Calculated properties

Formula & Symmetry & Method & Result \\
\hline
ScRhB4 & Cmmm & r2SCAN meta-GGA & Sc 3d partial density of states at the Fermi level per eV per Sc atom 0.25; Rh 4d partial density of states at the Fermi level per eV per Rh atom 0.38; B 2p partial density of states at the Fermi level per eV per B atom 0.11 \\
BaLa2Mg9 & R-3m & r2SCAN meta-GGA & ⟨V_Bader⟩(Ba) 32.4 Å^3; ⟨V_Bader⟩(La) 32.5 Å^3; ⟨V_Bader⟩(Mg) 27.6 Å^3 \\
Sc5MgPd4 & P4/mmm & r2SCAN meta-GGA & shear modulus G 35.5 GPa; Young's modulus 93.8 GPa; Poisson's ratio (μ) 0.32; mass per unit volume 5.88 g/cm^3; hydrostatic bulk modulus 85.9 GPa; universal anisotropy 0.54 \\
Tl4GeSiS6 & P1 & r2SCAN+rVV10 & n(Tl 6s) per atom summed over filled states 1.9; DOS-weighted average of E − E_VBM over occupied Tl 6s states -4.03 eV; n(Tl 6p) per atom summed over filled states 0.9; n(Ge 4s) per atom summed over filled states 1.2; DOS-weighted average of E − E_VBM over occupied Ge 4s states -10.05 eV; n(Ge 4p) per atom summed over filled states 2.2 \\